Calculations on a neutral N vacancy (next to 1 Al and 3 Sc) in ScAlN2 (P3m1) (36-atom cell, from the pure elements) with PET-OMat-S (machine-learned potential) yield an E_form of 3.41 eV.
With PBEsol, we obtain for the TiGeO4 (010) surface (Cmmm) (6.5 Å thick) an EA of 6.24 eV.
Calculations on a neutral vacant arsenic site (Va_As) (next to 1 Ga and 3 In) in CuPt-ordered In0.5Ga0.5As (R3m) (28-atom supercell, elemental reference states) with PET-OMat-S (machine-learned potential) yield an E_form of 1.73 eV.
With MACE-MPA-0 (machine-learned potential), we obtain for the NiNbO4 (001) surface (P2/c) (7.5 Å thick) a surface energy per unit area of 1.04 J/m^2.
With LDA, we obtain for Ru2NbVO8 (Immm) (remark: doubtful: it includes the strain energy of another functional's geometry) an enthalpy of formation of -2.11 eV atom⁻¹.
With LDA, we obtain for Y2O3 (R-3c) a theoretical E_g^dir of 4.459 eV. In experiments on Y2O3 (Ia-3), the band gap is 5.5 eV.
Calculations on a two-dimensional crystal of Ti2N2FBr (Pmm2) (thickness of 2 layers) with PBE+D3(BJ) (remark: doubtful) yield an EA of 6.37 eV.
With r²SCAN, we obtain for a neutral ruthenium-on-aluminum antisite (Ru_Al) in YRu3AlSi (P-6m2) (36-atom supercell, elemental reference states) an E_form of 2.21 eV.